DFT results

When the (100) surface plane of CaPtSiGe2 (space group I4mm, no. 107) (thickness t = 17.4 Å) is calculated with r²SCAN+SOC, the calculated band gap is 0.00 eV.